Calculated properties

When the europium gold silicide EuAu₂Si₂ [I4/mmm, No. 139] is calculated with DFT (r2SCAN), the E_form is -0.58 eV per atom. When the cobalt iron aluminum oxide CoFe₃Al₂O₈ [C222₁, No. 20] is calculated with r2SCAN+U, the E_form is -2.23 eV per atom. We ran DFT-PBE on the bismuth oxide BiO₂ [C2/c, No. 15] and found that its E_form is -0.98 eV per atom. When Lu2OsO5 [C2/m] is calculated with DFT (r2SCAN), the E_form is -2.81 eV per atom. We ran r2SCAN+U on the lithium iron scandium oxide Li₂FeScO₄ [Imma, No. 74] and found that its E_form is -2.59 eV per atom. We ran DFT (r2SCAN) on Y6FeSb2 [Pmm2] and found that its E_form is -0.63 eV per atom. When the thallium iron oxide TlFeO₃ [Pnma, No. 62] is calculated with DFT (r2SCAN), the E_form is -1.19 eV per atom. When the cobalt osmium niobium oxide CoOsNbO₆ [P4₂nm, No. 102] is calculated with DFT (r2SCAN), the E_form is -1.83 eV per atom. When the uranium osmium silicide U₄Os₇Si₆ [Im3̄m, No. 229] is calculated with DFT (r2SCAN), the E_form is -0.61 eV per atom. When ZnMnTe2 [P-4m2] is calculated with DFT (r2SCAN), the E_form is -0.57 eV per atom. We ran DFT (r2SCAN) on MgK₄Te₃O₁₂ [R3̄m, No. 166] and found that its E_form is -1.45 eV per atom. We ran DFT (r2SCAN) on ScSiBO₅ [C2/c, No. 15] and found that its E_form is -3.10 eV per atom.